First-principles data

NbNiSi [Imma, No. 74], neutral nickel vacancy defect (Vac_Ni), pure-element reservoirs, 36-atom supercell / HSE (remark: doubtful: it includes the strain energy of another functional's geometry) / defect formation enthalpy ΔH_f 2.19 eV
Hf₃SnSe₈ [P2/m, No. 10], neutral hydrogen interstitial (Hᵢ), pure-element reservoirs, 24-atom supercell / HSE06+D3(BJ) (remark: doubtful: it includes the strain energy of another functional's geometry) / defect formation enthalpy ΔH_f 0.43 eV
TaW₂ [I4/mmm, No. 139], neutral antisite tantalum on the tungsten sublattice (Ta_W), W-rich limit, 27-atom supercell / optB88-vdW (remark: doubtful: it includes the strain energy of another functional's geometry) / defect formation enthalpy ΔH_f 0.53 eV
Ti₄Nb₃Pd [Pmmm, No. 47], neutral antisite palladium on the niobium sublattice (Pd_Nb) (site 1 of 2), pure-element reservoirs, 32-atom supercell / GGA-PBEsol / defect formation enthalpy ΔH_f -1.60 eV
MgGaSnN₃ [Cc, No. 9], neutral antisite gallium on the magnesium sublattice (Ga_Mg), pure-element reservoirs, 36-atom supercell / HSE (remark: doubtful: it includes the strain energy of another functional's geometry) / defect formation enthalpy ΔH_f 2.06 eV
W₂Ir₉Pt [P4/mmm, No. 123], neutral antisite iridium on the platinum sublattice (Ir_Pt), pure-element reservoirs, 48-atom supercell / PET-MAD-S 1.6 (machine-learned potential) / defect formation enthalpy ΔH_f 0.18 eV
Ba₂SrPbSe₄ [P2/m, No. 10], neutral barium vacancy defect (Vac_Ba) (site 2 of 2), pure-element reservoirs, 32-atom supercell / r2SCAN+rVV10 (remark: doubtful: it includes the strain energy of another functional's geometry) / defect formation enthalpy ΔH_f 7.43 eV
Cd3Hg3S2Te4 [Pm], neutral Cu interstitial, 24-atom cell, from the pure elements / PET-MAD-S 1.6 (machine-learned potential) / defect formation enthalpy ΔH_f 0.68 eV
Si6CGe5 [P1], neutral C-on-Ge antisite (site 3 of 3), 36-atom cell, from the pure elements / HSE (remark: doubtful: it includes the strain energy of another functional's geometry) / defect formation enthalpy ΔH_f 1.31 eV
Y₂Rh₅P₂ [P4/mmm, No. 123], neutral hydrogen interstitial (Hᵢ), pure-element reservoirs, 36-atom supercell / BLYP (remark: doubtful: it includes the strain energy of another functional's geometry) / defect formation enthalpy ΔH_f 0.35 eV
Y₆PdIn₂ [P-62m, No. 189], neutral boron interstitial (Bᵢ), pure-element reservoirs, 27-atom supercell / HSE (remark: doubtful: it includes the strain energy of another functional's geometry) / defect formation enthalpy ΔH_f -0.02 eV
ordered Ga₀.₈Al₀.₂Sb [I-4m2, No. 119], neutral aluminum vacancy defect (Vac_Al), pure-element reservoirs, 50-atom supercell / r2SCAN+SOC (remark: doubtful: it includes the strain energy of another functional's geometry) / defect formation enthalpy ΔH_f 2.71 eV
YRhAl4Ge2 [R-3m], neutral Ge vacancy, 32-atom cell, from the pure elements / GGA-PBEsol / defect formation enthalpy ΔH_f 2.15 eV
In2Ga4N5As [P3], neutral N vacancy (next to 3 Ga and 1 In), 36-atom cell, from the pure elements / HSE (remark: doubtful: it includes the strain energy of another functional's geometry) / defect formation enthalpy ΔH_f 3.30 eV
NiSbAs [Pmn21], neutral N interstitial, 24-atom cell, from the pure elements / MACE-MPA-0 (machine-learned potential) / defect formation enthalpy ΔH_f 2.05 eV
BaLaFeBiO₆ [Cm, No. 8], neutral bismuth self-interstitial (Biᵢ), pure-element reservoirs, 30-atom supercell / r²SCAN / defect formation enthalpy ΔH_f 5.73 eV
ScTi3 [Pmmn], neutral Ti vacancy (site 1 of 2), 32-atom cell, Ti-rich / MACE-MPA-0 (machine-learned potential) / defect formation enthalpy ΔH_f 1.85 eV
TiSnSSe₃ [P3m1, No. 156], neutral tin vacancy defect (Vac_Sn) (next to 3 S and 3 Se), pure-element reservoirs, 36-atom supercell / rVV10 / defect formation enthalpy ΔH_f 1.68 eV
KNaMg2Bi2 [P4mm], neutral Mg vacancy, 24-atom cell, from the pure elements / r²SCAN / defect formation enthalpy ΔH_f 2.17 eV
CdSnSiO5 [C2/c], neutral Si vacancy, 48-atom cell, from the pure elements / rev-vdW-DF2 (remark: doubtful: it includes the strain energy of another functional's geometry) / defect formation enthalpy ΔH_f 12.56 eV
Ir2InO6 [P-31m], neutral N interstitial, 27-atom cell, from the pure elements / r²SCAN / defect formation enthalpy ΔH_f 2.99 eV
CdO [Pm-3n], neutral O vacancy, 24-atom cell, Cd-rich / GGA-PBEsol / defect formation enthalpy ΔH_f 0.62 eV
Mg₄AuCu [I422, No. 97], neutral antisite gold on the magnesium sublattice (Au_Mg), pure-element reservoirs, 48-atom supercell / GGA-PBEsol / defect formation enthalpy ΔH_f -0.25 eV
Ga8P5Sb3 [R3], neutral P-on-Ga antisite (next to 2 P and 2 Sb), 32-atom cell, from the pure elements / HSE (remark: doubtful: it includes the strain energy of another functional's geometry) / defect formation enthalpy ΔH_f 1.93 eV